DFT results

Within r²SCAN, IrNi$_{8}$Sc$_{3}$ (space group R3m) is found to have a Ni–Ni nearest-neighbor distance of 2.36 Å, a Sc–Ni nearest-neighbor distance of 2.68 Å and a Ni–Ir nearest-neighbor distance of 2.70 Å.

Within r²SCAN, AsBaPd$_{2}$Sb (space group I4/mmm) is found to have a DOS(E$_{F}$) (with SOC) of 0.39 per eV per atom.